Calculated properties

According to GW (G₀W₀@r2SCAN), Ga₄HgP₄Se (R3m) (using the HgGa₄As₄Se cell parameters) (remark: doubtful: the k-mesh, or the interpolation on it, may be too coarse) has a calculated band gap of 1.02 eV.

According to GW (G₀W₀@r2SCAN), wurtzite GaN has a calculated band gap of 3.18 eV. Experiment gives it a band gap of 3.44 eV (hexagonal, 298 K).

At the rev-vdW-DF2 level, Zn4Hg2Se2TeS3 (C2) shows a calculated band gap of 0.44 eV.

At the TPSSh level, BaSb2Al2O7 (R32) shows a calculated band gap of 4.16 eV.